First-principles data

At the r²SCAN level, MoNi₂Si₃ [No. 26] shows a density of states within about 0.4 eV of the Fermi energy of 0.240 states/eV per atom.